[HSE06] InAl4P5 [R3m]: computed band gap = 1.8 eV
[HSE06] Ba2Rh2Si3Ge3 [C2], -2.25% uniaxial strain along [001]: computed band gap = 0.0 eV